Computed values

## niobium phosphide(100) surface (space group I4₁md), 10.0 Å thin film
HSE06 results
remark: doubtful: the step to a band edge, which was taken from another method's bands, may not hold here
calculated minimum direct energy gap: 0.275 eV

## willemite-II Si3N4 (space group I-43d), neutral N vacancy, 28-atom cell
PBE results
total magnetization of the cell: 1 Bohr magnetons
highest spin moment of any atom: 0.100 Bohr magnetons

## α-PbO2-type tin dioxide(001) surface, 7.9 Å thin film
r2SCAN results
E_surf: 1.7 J m-2

## In4AsN2Sb (space group Pmm2)
PBE results
volume per atom: 23 Å3/atom